Crystal, Case, Functional, Remark, Minimum bond distance r_min(N–Si) [Å], Longest N–Si bond length [Å], Distance from surface N to the bonded Hf atom of the adsorbate [Å]
(0001) face of beta-Si₃N₄ bearing 6.0 NH₂ and 6.0 NH species per square nanometre, "surface N atom (bonded to 2 Si, and to Hf of the adsorbate; 1.4 Å below the adsorbate-free surface's top heavy atom) beside the adsorbed product of the step Hf-N-H* + WF6 → Hf-N-WF5* + HF (earlier: HfCl4 binds at N-H and loses Cl as HCl, then NH3 replaces the grafted group's Cl with NH2, releasing HCl (three times)), areal coverage of 0.67 per square nanometer", r2SCAN+rVV10, the product may have lower forms, 1.70, 1.72, 2.17